Relaxed structures from a DFT study of Ag on Si's site at the 90° Shockley partial in Si (Fd-3m)

They can include metastable forms and reference structures, such as a clean host or a free molecule. Learned potentials proposed many of the starting structures, and made any amorphous part.

The defect in the dipole's cell (AgSi575, charge -1), relaxed in r2SCAN:
576
Lattice="18.8602 -18.9094 0.0129 21.0645 18.9094 -0.0214 0 0 15.3992" pbc="T T T"
Si 19.642 -16.151 0.018
Si 21.83 -15.351 0.019
Si 15.083 -12.983 0.011
Si 21.739 -12.995 0.013
Si 17.301 -12.196 0.013
Si 23.923 -12.168 0.012
Si 10.554 -9.857 0.012
Si 17.267 -9.831 0.011
Si 23.896 -9.827 0.008
Si 19.491 -9.05 0.01
Si 19.519 -6.69 0.011
Si 28.334 -5.959 0.016
Si 8.257 -5.885 0.009
Si 15.071 -5.892 0.005
Si 21.746 -5.904 0.009
Si 28.365 -3.624 0.022
Si 15.167 -3.526 0.004
Si 21.849 -3.544 0.008
Si 3.674 -2.761 0.021
Si 17.441 -2.753 0.006
Si 24.082 -2.76 0.002
Si 17.741 -0.404 0.014
Si 1.078 0.394 0.033
Si 19.982 0.397 -0.001
Si 27.092 2.647 -0.003
Si 20.27 2.746 0.008
Si 34.037 2.738 0.003
Si 7.342 2.789 0.001
Si 13.747 2.895 0.017
Si 22.526 3.534 0.011
Si 15.956 3.608 0.008
Si 36.244 3.56 -0.008
Si 29.385 5.81 0.018
Si 16.016 5.944 0.01
Si 22.628 5.894 0.006
Si 18.228 6.712 0.004
Si 24.877 6.661 0.013
Si 31.624 6.655 -0.005
Si 24.898 9.032 0.005
Si 11.642 9.064 -0.007
Si 18.246 9.059 0.007
Si 13.842 9.842 0.029
Si 20.455 9.848 0
Si 27.132 9.821 0.015
Si 20.416 12.205 -0.002
Si 27.102 12.198 0.001
Si 16.004 12.958 -0.007
Si 22.627 12.991 -0.004
Si 22.529 15.35 -0.006
Si 18.079 16.139 -0.008
Si 30.546 -2.801 0.129
Si 3.344 -0.401 0.083
Si 7.628 0.426 0.072
Si 29.413 3.408 0.077
Si 13.809 12.179 0.066
Si 13.349 0.613 0.263
Si 31 -0.507 0.491
Si 11.135 0.616 1.254
Si 33.202 -0.566 1.652
Si 11.718 -3.424 1.806
Si 10.581 2.868 1.76
Si 16.323 -16.143 1.939
Si 18.524 -15.347 1.943
Si 18.423 -12.991 1.938
Si 25.026 -12.961 1.923
Si 13.934 -12.208 1.936
Si 20.628 -12.205 1.937
Si 20.592 -9.851 1.934
Si 13.914 -9.83 1.929
Si 27.187 -9.82 1.908
Si 22.797 -9.06 1.935
Si 29.404 -9.093 1.929
Si 9.434 -9.043 1.942
Si 16.148 -9.042 1.939
Si 29.393 -6.773 1.939
Si 16.174 -6.672 1.941
Si 22.817 -6.716 1.934
Si 9.434 -6.638 1.929
Si 25.027 -5.95 1.927
Si 18.419 -5.899 1.938
Si 11.686 -5.822 1.869
Si 25.091 -3.614 1.928
Si 4.829 -3.539 1.949
Si 18.52 -3.537 1.941
Si 20.77 -2.751 1.932
Si 33.691 -2.848 1.921
Si 14.055 -2.699 1.908
Si 27.697 -0.619 1.906
Si 21.055 -0.401 1.915
Si 23.33 0.378 1.868
Si 37.69 0.403 1.916
Si 23.645 2.727 1.92
Si 4.077 2.759 1.934
Si 16.971 2.758 1.937
Si 19.2 3.545 1.934
Si 25.95 3.458 1.921
Si 32.824 3.496 1.92
Si 6.228 3.606 1.905
Si 12.714 3.731 1.921
Si 26.01 5.842 1.923
Si 19.301 5.901 1.929
Si 32.773 5.873 1.917
Si 12.737 6.038 1.931
Si 14.95 6.745 1.935
Si 21.528 6.692 1.928
Si 8.344 6.767 1.863
Si 28.274 9.014 1.935
Si 14.949 9.074 1.945
Si 21.557 9.053 1.926
Si 23.784 9.837 1.926
Si 17.148 9.855 1.929
Si 17.105 12.2 1.927
Si 23.753 12.204 1.923
Si 19.299 12.992 1.922
Si 25.977 13.004 1.926
Si 19.194 15.344 1.914
Si 21.384 16.142 1.915
Si 21.066 18.501 1.926
Si 31.566 -5.954 2.019
Si 27.299 -2.897 1.957
Si 7.053 -2.708 1.956
Si 14.53 -0.372 2.009
Si 4.477 0.411 2.001
Si 16.748 0.403 1.961
Si 30.603 2.655 2.003
Si 28.272 6.611 1.958
Si 31.507 -3.614 2.092
Si 6.79 -0.341 2.107
Ag 29.884 0.341 2.416
Si 11.234 -0.342 3.463
Si 34.196 0.348 3.664
Si 9.471 3.683 3.695
Si 26.09 -9.072 3.842
Si 12.78 -9.025 3.847
Si 12.792 -6.627 3.825
Si 10.656 -2.648 3.753
Si 24.327 -0.415 3.816
Si 36.525 -0.409 3.776
Si 26.579 0.299 3.76
Si 1.095 0.401 3.844
Si 33.998 2.722 3.827
Si 13.689 2.783 3.827
Si 22.539 3.531 3.841
Si 36.22 3.536 3.84
Si 22.639 5.896 3.845
Si 9.452 6.007 3.764
Si 24.89 6.667 3.84
Si 18.235 9.042 3.848
Si 24.916 9.046 3.843
Si 20.445 9.837 3.85
Si 20.407 12.194 3.846
Si 27.145 12.245 3.845
Si 22.616 12.981 3.844
Si 22.51 15.338 3.838
Si 18.082 16.154 3.832
Si 19.648 -16.148 3.868
Si 21.834 -15.345 3.87
Si 15.072 -13.004 3.858
Si 21.735 -12.995 3.862
Si 17.294 -12.212 3.863
Si 23.928 -12.198 3.858
Si 10.551 -9.868 3.864
Si 23.89 -9.855 3.857
Si 17.265 -9.846 3.86
Si 19.488 -9.061 3.859
Si 19.519 -6.701 3.858
Si 26.092 -6.745 3.856
Si 28.31 -6.039 3.868
Si 15.054 -5.866 3.864
Si 21.742 -5.91 3.858
Si 8.32 -5.806 3.863
Si 28.319 -3.734 3.885
Si 21.845 -3.554 3.855
Si 34.781 -3.586 3.864
Si 15.126 -3.49 3.87
Si 8.307 -3.391 3.854
Si 3.648 -2.77 3.863
Si 24.069 -2.768 3.852
Si 17.42 -2.74 3.867
Si 3.329 -0.409 3.869
Si 17.725 -0.391 3.921
Si 13.431 0.426 3.901
Si 19.998 0.395 3.871
Si 27.054 2.641 3.855
Si 20.282 2.746 3.854
Si 7.298 2.891 3.856
Si 29.405 3.365 3.92
Si 15.905 3.557 3.857
Si 29.376 5.785 3.907
Si 15.994 5.909 3.858
Si 31.616 6.641 3.851
Si 18.21 6.69 3.851
Si 11.645 6.774 3.852
Si 11.638 9.093 3.86
Si 13.849 9.836 3.872
Si 27.155 9.851 3.851
Si 13.822 12.164 3.898
Si 16.002 12.976 3.855
Si 30.423 -2.789 4.056
Si 7.704 0.601 4.123
Si 29.801 -0.566 4.695
Si 9.907 0.607 5.124
Si 27.627 -0.644 5.611
Si 10.448 2.85 5.628
Si 11.707 -3.433 5.739
Si 33.376 -0.425 5.713
Si 37.678 0.392 5.695
Si 8.358 6.745 5.715
Si 21.089 18.507 5.738
Si 16.306 -16.155 5.787
Si 18.512 -15.359 5.793
Si 18.416 -13 5.79
Si 25.025 -12.948 5.797
Si 13.943 -12.204 5.783
Si 20.623 -12.212 5.789
Si 20.585 -9.858 5.787
Si 13.917 -9.828 5.77
Si 27.195 -9.833 5.762
Si 22.791 -9.069 5.782
Si 29.401 -9.07 5.798
Si 9.43 -9.047 5.788
Si 16.151 -9.046 5.782
Si 29.397 -6.751 5.809
Si 16.18 -6.679 5.779
Si 22.807 -6.726 5.785
Si 9.432 -6.647 5.786
Si 25.014 -5.96 5.781
Si 31.595 -5.99 5.844
Si 18.423 -5.905 5.782
Si 11.679 -5.83 5.763
Si 4.813 -3.556 5.778
Si 25.063 -3.631 5.787
Si 18.529 -3.546 5.78
Si 27.264 -2.924 5.791
Si 20.778 -2.753 5.78
Si 33.685 -2.785 5.783
Si 7.022 -2.711 5.769
Si 14.016 -2.693 5.818
Si 21.07 -0.403 5.786
Si 4.316 0.405 5.819
Si 16.591 0.409 5.845
Si 23.313 0.392 5.759
Si 23.625 2.741 5.771
Si 4.081 2.769 5.782
Si 16.959 2.752 5.784
Si 19.197 3.538 5.775
Si 25.913 3.494 5.751
Si 32.861 3.511 5.785
Si 6.238 3.627 5.8
Si 12.662 3.584 5.754
Si 12.706 5.929 5.762
Si 19.3 5.898 5.775
Si 25.991 5.868 5.77
Si 32.788 5.884 5.772
Si 14.916 6.703 5.781
Si 21.53 6.683 5.77
Si 28.244 6.652 5.794
Si 14.932 9.046 5.792
Si 21.556 9.044 5.771
Si 28.261 9.039 5.783
Si 17.14 9.825 5.772
Si 23.784 9.825 5.769
Si 17.108 12.168 5.765
Si 23.748 12.192 5.766
Si 19.297 12.99 5.767
Si 25.969 12.988 5.767
Si 19.198 15.348 5.758
Si 21.391 16.143 5.762
Si 31.558 -3.666 5.888
Si 6.525 -0.376 5.881
Si 14.268 -0.333 5.946
Si 30.645 2.671 5.887
Si 31.207 0.369 6.251
Si 9.812 -0.374 7.31
Si 10.404 -2.681 7.596
Si 26.72 0.325 7.579
Si 34.502 0.364 7.597
Si 9.467 3.673 7.587
Si 9.444 5.996 7.641
Si 19.646 -16.151 7.716
Si 21.833 -15.35 7.718
Si 15.074 -12.997 7.712
Si 21.741 -12.993 7.713
Si 17.294 -12.203 7.716
Si 23.926 -12.164 7.713
Si 10.549 -9.866 7.715
Si 17.262 -9.838 7.712
Si 23.9 -9.823 7.709
Si 12.784 -9.052 7.696
Si 19.487 -9.054 7.712
Si 26.107 -9.041 7.687
Si 12.812 -6.666 7.674
Si 19.515 -6.693 7.712
Si 26.127 -6.703 7.702
Si 8.255 -5.884 7.708
Si 15.068 -5.895 7.705
Si 21.742 -5.905 7.71
Si 28.34 -5.936 7.728
Si 28.384 -3.592 7.737
Si 34.797 -3.629 7.681
Si 8.18 -3.511 7.698
Si 15.166 -3.528 7.704
Si 21.841 -3.545 7.713
Si 3.672 -2.762 7.717
Si 17.439 -2.754 7.705
Si 24.073 -2.759 7.706
Si 17.742 -0.404 7.712
Si 24.418 -0.412 7.656
Si 36.715 -0.409 7.66
Si 1.079 0.394 7.722
Si 19.983 0.397 7.693
Si 20.271 2.747 7.703
Si 27.026 2.684 7.67
Si 34.019 2.704 7.708
Si 7.342 2.788 7.7
Si 13.749 2.894 7.716
Si 29.338 3.43 7.735
Si 22.527 3.535 7.698
Si 36.228 3.547 7.703
Si 15.958 3.609 7.706
Si 29.361 5.826 7.717
Si 16.018 5.945 7.706
Si 22.626 5.894 7.7
Si 31.61 6.641 7.695
Si 11.649 6.737 7.683
Si 18.23 6.712 7.701
Si 24.875 6.66 7.698
Si 24.897 9.031 7.699
Si 11.646 9.058 7.692
Si 18.246 9.06 7.701
Si 13.849 9.828 7.723
Si 20.456 9.846 7.696
Si 27.129 9.824 7.708
Si 20.416 12.203 7.692
Si 27.099 12.2 7.699
Si 16.016 12.946 7.687
Si 22.627 12.989 7.693
Si 22.528 15.349 7.689
Si 18.095 16.135 7.687
Si 3.345 -0.402 7.776
Si 7.627 0.425 7.771
Si 13.822 12.161 7.755
Si 30.595 -2.839 7.856
Si 13.351 0.613 7.962
Si 31.158 -0.605 8.41
Si 11.136 0.615 8.953
Si 33.356 -0.604 9.386
Si 11.717 -3.423 9.505
Si 10.582 2.866 9.459
Si 16.332 -16.145 9.637
Si 18.531 -15.345 9.641
Si 18.427 -12.989 9.636
Si 25.027 -12.963 9.623
Si 13.899 -12.256 9.635
Si 20.633 -12.199 9.636
Si 13.893 -9.863 9.628
Si 20.599 -9.843 9.633
Si 27.188 -9.824 9.607
Si 16.132 -9.062 9.638
Si 29.406 -9.101 9.627
Si 9.431 -9.04 9.64
Si 22.806 -9.044 9.634
Si 29.4 -6.783 9.635
Si 16.164 -6.686 9.641
Si 22.832 -6.695 9.633
Si 9.433 -6.636 9.629
Si 18.41 -5.907 9.638
Si 25.047 -5.914 9.626
Si 11.684 -5.822 9.568
Si 25.132 -3.562 9.629
Si 4.826 -3.539 9.648
Si 18.511 -3.543 9.642
Si 33.747 -2.899 9.632
Si 20.76 -2.753 9.634
Si 14.055 -2.699 9.608
Si 21.036 -0.4 9.622
Si 27.594 -0.438 9.596
Si 23.302 0.388 9.579
Si 37.717 0.403 9.605
Si 23.625 2.736 9.621
Si 4.079 2.757 9.633
Si 16.974 2.759 9.636
Si 32.735 3.381 9.624
Si 19.205 3.546 9.633
Si 25.921 3.483 9.619
Si 6.229 3.604 9.604
Si 12.716 3.728 9.62
Si 32.723 5.798 9.617
Si 19.302 5.902 9.628
Si 25.993 5.86 9.623
Si 12.739 6.034 9.63
Si 14.953 6.741 9.634
Si 21.53 6.69 9.627
Si 8.344 6.764 9.562
Si 28.266 9.029 9.635
Si 14.954 9.068 9.644
Si 21.556 9.052 9.626
Si 17.153 9.849 9.628
Si 23.784 9.833 9.625
Si 17.113 12.192 9.626
Si 23.752 12.201 9.622
Si 19.306 12.987 9.621
Si 25.975 13.004 9.625
Si 19.204 15.338 9.612
Si 21.391 16.139 9.614
Si 21.084 18.5 9.62
Si 31.591 -6.011 9.719
Si 27.349 -2.796 9.659
Si 7.051 -2.708 9.655
Si 14.532 -0.371 9.709
Si 4.472 0.409 9.7
Si 16.751 0.404 9.661
Si 30.381 2.646 9.721
Si 28.253 6.632 9.654
Si 31.57 -3.687 9.781
Si 6.787 -0.342 9.806
Si 29.786 0.342 10.015
Si 11.234 -0.341 11.162
Si 34.294 0.345 11.373
Si 9.471 3.681 11.394
Si 26.089 -9.074 11.538
Si 12.777 -9.029 11.544
Si 26.09 -6.747 11.55
Si 12.791 -6.629 11.523
Si 24.069 -2.762 11.549
Si 10.655 -2.647 11.453
Si 24.296 -0.407 11.532
Si 36.587 -0.413 11.481
Si 1.094 0.4 11.55
Si 26.519 0.359 11.499
Si 34 2.709 11.519
Si 13.69 2.783 11.527
Si 36.221 3.536 11.529
Si 9.453 6.004 11.463
Si 31.612 6.637 11.549
Si 24.913 9.047 11.549
Si 20.408 12.193 11.549
Si 27.143 12.249 11.546
Si 22.617 12.979 11.546
Si 22.511 15.337 11.542
Si 18.102 16.145 11.538
Si 19.652 -16.148 11.566
Si 21.837 -15.345 11.568
Si 15.071 -13.007 11.554
Si 21.737 -12.994 11.561
Si 17.293 -12.212 11.559
Si 23.928 -12.197 11.557
Si 10.548 -9.869 11.56
Si 23.891 -9.855 11.555
Si 17.265 -9.847 11.557
Si 19.489 -9.06 11.557
Si 19.52 -6.7 11.556
Si 28.305 -6.048 11.553
Si 15.052 -5.868 11.563
Si 21.743 -5.906 11.556
Si 8.319 -5.804 11.562
Si 28.322 -3.742 11.562
Si 21.843 -3.55 11.552
Si 34.81 -3.612 11.583
Si 15.124 -3.491 11.57
Si 8.306 -3.389 11.553
Si 3.648 -2.77 11.565
Si 17.416 -2.74 11.568
Si 3.327 -0.409 11.572
Si 17.722 -0.39 11.625
Si 13.432 0.427 11.601
Si 19.994 0.397 11.581
Si 20.282 2.748 11.559
Si 26.996 2.69 11.581
Si 7.297 2.89 11.556
Si 22.539 3.533 11.555
Si 15.907 3.557 11.558
Si 29.358 5.829 11.608
Si 15.995 5.91 11.56
Si 22.636 5.898 11.551
Si 18.212 6.69 11.553
Si 24.887 6.668 11.553
Si 11.646 6.768 11.551
Si 18.236 9.041 11.552
Si 11.641 9.086 11.557
Si 13.857 9.819 11.577
Si 20.446 9.836 11.552
Si 27.151 9.856 11.555
Si 13.837 12.141 11.61
Si 16.017 12.956 11.563
Si 30.456 -2.877 11.711
Si 29.329 3.434 11.664
Si 7.702 0.599 11.823
Si 29.886 -0.628 12.194
Si 9.906 0.606 12.824
Si 27.699 -0.63 13.246
Si 10.448 2.85 13.328
Si 11.707 -3.432 13.438
Si 33.431 -0.419 13.387
Si 37.683 0.394 13.42
Si 8.358 6.743 13.413
Si 16.311 -16.151 13.479
Si 18.516 -15.356 13.487
Si 18.418 -12.997 13.487
Si 25.024 -12.949 13.495
Si 13.949 -12.199 13.478
Si 20.625 -12.209 13.486
Si 20.589 -9.854 13.485
Si 13.919 -9.824 13.467
Si 27.195 -9.834 13.458
Si 22.795 -9.064 13.479
Si 29.402 -9.075 13.49
Si 9.43 -9.045 13.486
Si 16.154 -9.044 13.479
Si 29.397 -6.756 13.497
Si 16.181 -6.677 13.477
Si 22.813 -6.718 13.481
Si 9.432 -6.644 13.483
Si 25.023 -5.95 13.474
Si 31.595 -5.994 13.54
Si 18.424 -5.903 13.48
Si 11.679 -5.829 13.461
Si 4.813 -3.556 13.481
Si 25.079 -3.616 13.476
Si 18.529 -3.544 13.479
Si 27.288 -2.913 13.467
Si 20.778 -2.751 13.48
Si 33.683 -2.787 13.477
Si 7.022 -2.711 13.47
Si 14.015 -2.693 13.518
Si 21.072 -0.402 13.496
Si 4.314 0.404 13.522
Si 16.588 0.41 13.548
Si 23.318 0.392 13.489
Si 23.625 2.742 13.49
Si 4.08 2.769 13.482
Si 16.959 2.752 13.486
Si 19.196 3.539 13.479
Si 25.914 3.495 13.511
Si 32.872 3.521 13.473
Si 6.237 3.626 13.499
Si 12.661 3.584 13.454
Si 12.705 5.929 13.463
Si 19.299 5.899 13.478
Si 25.991 5.869 13.489
Si 32.794 5.892 13.469
Si 14.916 6.702 13.486
Si 21.53 6.684 13.477
Si 28.242 6.658 13.514
Si 14.933 9.044 13.504
Si 21.556 9.045 13.475
Si 28.261 9.044 13.486
Si 17.141 9.822 13.479
Si 23.784 9.826 13.475
Si 17.11 12.165 13.479
Si 23.748 12.192 13.469
Si 19.298 12.989 13.474
Si 25.969 12.989 13.47
Si 19.202 15.347 13.471
Si 21.393 16.143 13.47
Si 21.091 18.507 13.451
Si 31.553 -3.67 13.597
Si 6.524 -0.376 13.583
Si 14.265 -0.332 13.647
Si 30.646 2.705 13.558
Si 31.254 0.4 13.745
Si 9.812 -0.374 15.009
Si 10.405 -2.682 15.296
Si 26.836 0.272 15.305
Si 34.461 0.385 15.32
Si 9.466 3.675 15.287
Si 9.443 5.998 15.341
Si 12.79 -9.044 15.395
Si 26.104 -9.048 15.383
Si 12.815 -6.661 15.372
Si 26.119 -6.712 15.398
Si 34.773 -3.613 15.391
Si 8.181 -3.512 15.398
Si 24.483 -0.42 15.354
Si 36.682 -0.407 15.375
Si 11.648 6.741 15.383
